Simulation summary

Crystal; System; Theory; Remark; Result
a-HfO2 (6.7 OH/nm²); reaction O-H* + Ru(cymene)(chd) → O-Ru(cymene)(chd·H)* (Ru(cymene)(chd) = (1,3-cyclohexadiene)(p-cymene)ruthenium), 1.19 nm² cell; optB88-vdW//r²SCAN+rVV10; "not checked against measurements; one patch of a glass that a learned potential made"; reaction energy (from the separated reactants to the adsorbed products) -1.23 eV
reaction Al(iPr-amd)(CH3)2* → Al(iPr-amd)(CH3)* + CH3* on Al/Ni-terminated NiAl(110); iPr-amd: N,N'-diisopropylacetamidinate; RPBE//rev-vdW-DF2; this method puts whole depositions too far uphill; reaction energy (each species adsorbed separately) 0.36 eV
scission of surface-bound CH2C(O)CHNCHO into surface-bound OCHNCHCO and CH2 on Cu(111); -; r²SCAN+rVV10//rev-vdW-DF2; not checked against measurements; reaction energy (each species adsorbed separately) 1.41 eV
Si(100)-(2×1), with one Cl on each dimer atom; "reaction BuSH → SBu* + H* (by S-H scission, opening one of the surface's Si-Si bonds; BuSH = butanethiol), 1.18 nm² cell"; HSE06-D3(BJ)//r²SCAN+rVV10; not checked against measurements; reaction energy (from the separated reactants to the adsorbed products) -0.05 eV
bond scission step CF3C(O)CHC(CF3)O* → CF3C(O)CC(CF3)O* + H* on Ir(211); hfac: hexafluoroacetylacetonate; rev-vdW-DF2; not checked against measurements; reaction energy (each species adsorbed separately) -0.26 eV
MoOI2* dissociation to MoOI* + I* on O/Mo(110) with 10.7 O atoms/nm²; 1.12 nm² cell; r²SCAN+rVV10//rev-vdW-DF2; "this method puts whole depositions too far uphill; the layer rearranges into a higher form than its reference, and a lower one may exist; an adsorbed state may be short-lived; the layer has a lower arrangement that the search missed"; reaction energy (each species adsorbed separately) -0.56 eV
bare tungsten(110); "reaction [C5H14NSi]* + HfCl4 → Cl* + [C5H14NSi]HfCl3* at a full inhibitor layer of (dimethylamino)trimethylsilane (bound by SiMe3(NMe2) → SiC5H14N* + ½ H2; 2.0 per nm²), 1.48 nm² cell"; optB88-vdW//r²SCAN+rVV10; not checked against measurements; reaction energy (from the separated reactants to the adsorbed products) -1.39 eV
the reaction Ni(CH2CHCH)(Cp)* → Ni(Cp)* + CH2CHCH* on Ni(111); -; optB88-vdW//rev-vdW-DF2; this method puts whole depositions too far uphill; reaction energy (each species adsorbed separately) 0.08 eV